Simulation summary

We ran harmonic transition-state theory on RPBE//rev-vdW-DF2 on the Si(CH3)2(OH)* fragmentation step giving Si(CH3)2* + OH* on an Mo(110) slab and found that its log10 k_f(200 °C) in s⁻¹ is 7.7, its log10 k_f(300 °C) in s⁻¹ is 8.7, its log10 k_f(400 °C) in s⁻¹ is 9.4 and its 300 °C reverse rate constant per site at unit coverages, log10(k/s⁻¹) is 7.3.